Computed values

r²SCAN with spin–orbit coupling run on BaCrN3 in P2_1/m, no. 11 finished: m_orb(Cr) for M ∥ [103] = -0.009 Bohr magnetons, orbital moment per Cr atom for M ∥ [1 0 0.02] = -0.012 Bohr magnetons